DFT results

## BaCaCd2Ag2 in P-3m1
r²SCAN results
remark: doubtful
bare c-axis plasma frequency ωp,c: 2.818 eV

## Zr3Mg in I4/mmm
GGA-PBEsol results
remark: doubtful
bare c-axis plasma frequency ωp,c: 2.292 eV

## Sc2TeS in R-3m, on the lattice of Y2TeS
r²SCAN results
remark: doubtful
bare c-axis plasma frequency ωp,c: 0.708 eV
ρ × λ parallel to the c axis: 323.7 10⁻¹⁶ Ω m²

## Hf2CS in R-3m
GGA-PBEsol results
remark: doubtful
bare c-axis plasma frequency ωp,c: 1.809 eV
ρ × λ parallel to the c axis: 64.47 10⁻¹⁶ Ω m²

## Ga2MoTi3 in P4/mmm
GGA-PBEsol results
remark: doubtful
bare c-axis plasma frequency ωp,c: 1.809 eV

## ZnAu2Ti in P4/mmm, on the lattice of ScAu2Zn
r²SCAN results
remark: doubtful
bare c-axis plasma frequency ωp,c: 5.287 eV

## Cu2La2I in P-6m2
GGA-PBEsol results
remark: doubtful: two programs disagree under PBEsol
bare c-axis plasma frequency ωp,c: 1.473 eV
ρ × λ parallel to the c axis: 62.39 10⁻¹⁶ Ω m²

## GaAu2Ti3 in P4/mmm, on the lattice of Ti3Pt2Ga
r²SCAN results
remark: doubtful
bare c-axis plasma frequency ωp,c: 3.285 eV